We ran r2SCAN with spin–orbit coupling on Zr₂NiRuSb₂ (space group I4̄2d, #122) (remark: The undoped crystal's own electrons and holes change the coefficient by 10 μV/K or more up to 10¹⁸ per cm³ at 600 K and up to 10¹⁹ at 900 K, and the second set's often at heavier doping and lower temperature too. Those values, of which some even have their sign reversed, hang on the gap, and on giving electrons and holes the same relaxation time. HSE06 gives these bands a gap of 0.83 eV) and found that its intrinsic Seebeck coefficient at 600 K with DOS scattering is -3 μV K⁻¹.
We ran r2SCAN with spin–orbit coupling on TiNi14Zn (space group P4/mmm) and found that its magnetocrystalline anisotropy coefficient is -0.029 MJ/m³ and its E_MAE is -0.0026 meV per magnetic atom.